Simulation summary

Zr3VC4 (space group Pm-3m), Ti substituting for V, 1 in 4 / MACE-MPA-0 (machine-learned potential) / substitutional energy: -1.47 eV
Al1 Ga1 Se3 (space group Cm, #8), (010) surface, film thickness 3.8 Å / PBEsol / surface energy: 0.34 J/m^2
Al1 In1 Na2 O12 Si4 (space group C2, #5) / r²SCAN / electron effective mass: 0.45 mₑ
Li1 Mg7 (space group Im-3m, #229) / PET-MAD-S 1.6 (machine-learned potential) / Voigt–Reuss–Hill shear modulus: 17.89 GPa / modulus of elasticity (Hill average): 45.91 GPa / elastic stiffness c11: 40.66 GPa / elastic stiffness c12: 32.57 GPa / elastic stiffness c44: 42.19 GPa / highest Γ-point phonon frequency of the simulation cell: 299.8 cm^-1
LaYO3 (lanthanum yttrium oxide) (space group R32, #155), Ba_{Y}, site fraction 1/6 / vdW-DF-C09 / total magnetic moment per cell: 0.919 Bohr magnetons / maximum spin magnetic moment on a single atom: 0.120 Bohr magnetons
Hf3 N6 Ti2 Zr1 (space group P2/m, #10), neutral C_{i}, supercell size: 24 atoms / PBEsol / DOS near E_F (about ±0.4 eV): 0.317 states/eV per atom
Ba1 Ca1 O12 Sr2 Zr4 (space group Imm2, #44) / MACE-MPA-0 (machine-learned potential) / highest Γ-point phonon frequency of the simulation cell: 776.7 cm^-1
S1 Se2 (space group C2, #5) / r2SCAN+D3(BJ) (remark: doubtful: it relaxed to a cell whose proportions differ from the given one's by over 8%) / electron effective mass: 0.33 mₑ
ordered Ga0.25Al0.75N (space group Pm, #6) / PBE / volume per atom: 10.9 Å^3/atom
Co1 Ge1 Ni1 Si1 (space group Pmc2_1, #26), (010) surface, film thickness 11.6 Å / PBEsol / workfunction: 4.45 eV
orthorhombic CaCl2 (space group Pnnm), (010) surface, 19.2 Å film / PBEsol / computed lowest direct bandgap: 5.268 eV [lab value: bulk CaCl2 (Pnnm): band gap 10.5 eV (single crystal, XPS and quantum yield)]
Fe2Co, (010) film, about 8 Å thick ({110} on the underlying cubic axes), with Ru for the outermost Fe / PBEsol / mean NN distance: 2.405 Å / height difference Δz between the highest and lowest atoms: 7.167 Å / shortest interatomic distance between a substituted site and the remainder of the film: 2.426 Å